DFT results

compound, case, functional, remark, result
amorphous phase of SnO2, "reaction Sn-O + NH3 → Sn-NH2 + H-O of one molecule with one Sn-O bond, for one 2.01 Å Sn–O bond chosen for its low-energy transition state, attacked Sn coordinated by 6 O, leaving O by 3 Sn, Sn–O–Sn angles 132° and 138° to that bond", PBE0-D3(BJ) on r2SCAN+rVV10 geometries, a learned potential made the glass; the attacked bond doesn't fully break, "calculated band gap Eg at Γ for the transition structure 3.06 eV; calculated band gap Eg of the simulation cell (Γ point, product) 3.10 eV"
amorphous phase of Ta3N5, "reaction Ta-N + H2S → Ta-SH + H-N of one molecule with one Ta-N bond, for one 2.06 Å Ta–N bond chosen for its low-energy transition state, attacked Ta coordinated by 6 N, leaving N by 3 Ta, Ta–N–Ta angles 100° and 144° to that bond", r2SCAN+rVV10, a learned potential made the glass; the molecule falls apart with no barrier; the search may have missed a lower form, "calculated band gap Eg of the simulation cell (Γ point, product) 1.31 eV"
amorphous phase of GeSe2, "reaction Ge-Se + H2O → Ge-OH + H-Se of one molecule with one Ge-Se bond, for one representative 2.36 Å Ge–Se bond, attacked Ge coordinated by 4 Se, leaving Se by 2 Ge, Ge–Se–Ge angle 95°", PBE0-D3(BJ) on r2SCAN+rVV10 geometries, a learned potential made the glass; a higher saddle may lie on the way, calculated band gap Eg at Γ for the transition structure 2.21 eV
amorphous phase of MgSiO3, "reaction Mg-O + NH3 → Mg-NH2 + H-O of one molecule with one Mg-O bond, reacting bond 1.88 Å, picked for a low product, attacked Mg CN(O) = 4, leaving O CN = 1 Si + 2 Mg, angles to the bond 118°/119°", PBE0-D3(BJ) on r2SCAN+rVV10 geometries, a learned potential made the glass; the attacked bond doesn't fully break, "calculated band gap Eg at Γ for the transition structure 6.39 eV; calculated band gap Eg of the simulation cell (Γ point, product) 5.96 eV"
amorphous phase of GeO2, "reaction Ge-O + HBr → Ge-Br + H-O of one molecule with one Ge-O bond, for one representative 1.75 Å Ge–O bond, attacked Ge coordinated by 4 O, leaving O by 2 Ge, Ge–O–Ge angle 135°", PBE0-D3(BJ) on r2SCAN+rVV10 geometries, a learned potential made the glass, calculated band gap Eg at Γ of the pristine host (no molecule present) 5.89 eV; calculated zone-center band gap of the supercell with the intact molecule next to the reaction site 4.87 eV
amorphous HfSiO4, "reaction Si-O + CH3OH → Si-OCH3 + H-O of one molecule with one Si-O bond, at one 1.66 Å bond picked as typical, with the attacked Si bonded to 4 O, and the leaving O to 1 Si and 2 Hf at angles of 100° and 101° to the bond", PBE0-D3(BJ) on r2SCAN+rVV10 geometries, a learned potential made the glass; the highest of 2 saddles; a higher saddle may lie on the way, calculated band gap Eg at Γ for the transition structure 6.50 eV
amorphous phase of ZrSiO4, "reaction Zr-O + NH3 → Zr-NH2 + H-O of one molecule with one Zr-O bond, at one Zr–O–Zr bridge of 116° chosen for a low-energy transition state and product, scissile bond 1.93 Å, 7 O around the attacked Zr, 2 Zr around the leaving O", PBE0-D3(BJ) on r2SCAN+rVV10 geometries, a learned potential made the glass, calculated band gap Eg at Γ of the pristine host (no molecule present) 6.26 eV; calculated zone-center band gap of the supercell with the intact molecule next to the reaction site 6.18 eV
amorphous phase of La2Hf2O7, "reaction Hf-O + NH3 → Hf-NH2 + H-O of one molecule with one Hf-O bond, one site chosen for a low-lying TS, bond length 2.03 Å, attacked Hf neighbors: 6 O, leaving O neighbors: 1 Hf + 3 La, angles to the bond: 87°, 95°, 96°", PBE0-D3(BJ) on r2SCAN+rVV10 geometries, a learned potential made the glass; the attacked bond doesn't fully break; a higher saddle may lie on the way, calculated band gap Eg at Γ for the transition structure 6.05 eV
threefold-coordinated (sp²) amorphous BN, "reaction B-N + HBr → B-Br + H-N of one molecule with one B-N bond, for one 1.45 Å B–N bond chosen for its low-energy transition state, attacked B coordinated by 3 N, leaving N by 3 B, B–N–B angles 112° and 115° to that bond", PBE0-D3(BJ) on r2SCAN+rVV10 geometries, the glass is a bond-switching model; the molecule splits at another bond first; the attacked bond doesn't fully break, "calculated band gap Eg of the simulation cell (Γ point, product) 4.02 eV"
amorphous SiO_x (x = 1.75) in a supercell of composition Si40O70, "reaction Si-Si + HCl → Si-Cl + H-Si of one molecule with one Si-Si bond, for cleavage of one 2.35 Å bond chosen for its low TS energy, with attack on Si bound to 3 O and 1 Si, the leaving-group Si joined to 3 O and 1 Si at 105°, 112° and 116° to the cleaved bond", PBE0-D3(BJ) on r2SCAN+rVV10 geometries, the glass is a bond-switching model, "calculated band gap Eg at Γ of the pristine host (no molecule present) 6.75 eV; calculated zone-center band gap of the supercell with the intact molecule next to the reaction site 6.75 eV; calculated band gap Eg at Γ for the transition structure 6.53 eV; calculated band gap Eg of the simulation cell (Γ point, product) 6.71 eV"
hydrogenated amorphous SiCN with 21 atomic percent hydrogen (simulated as Si46N32C26H28), "reaction Si-C + HCl → Si-Cl + H-C of one molecule with one Si-C bond, one 1.94 Å bond chosen for a low-energy saddle point, first shell 2 N + 2 C around the attacked Si and 4 Si around the leaving C, whose remaining bonds make angles of 85°, 91° and 134° with that bond", PBE0-D3(BJ) on r2SCAN+rVV10 geometries, the glass is a bond-switching model; this glass's gap and easiest reactions may be those of defects, "calculated band gap Eg at Γ of the pristine host (no molecule present) 3.19 eV; calculated zone-center band gap of the supercell with the intact molecule next to the reaction site 3.22 eV; calculated band gap Eg of the simulation cell (Γ point, product) 3.35 eV"
"amorphous silicon nitride with excess silicon and 13 at.% incorporated H (SiN:H, simulated as Si52N56H16)", "reaction Si-H + HCl → Si-Cl + H2 of one molecule with one Si-H bond, attacked site SiH_1N_1Si_2, representative 1.49 Å bond, leaving H bound to 1 Si", PBE0-D3(BJ) on r2SCAN+rVV10 geometries, the glass is a bond-switching model, "calculated band gap Eg at Γ of the pristine host (no molecule present) 4.08 eV; calculated zone-center band gap of the supercell with the intact molecule next to the reaction site 4.02 eV; calculated band gap Eg at Γ for the transition structure 3.64 eV; calculated band gap Eg of the simulation cell (Γ point, product) 4.03 eV"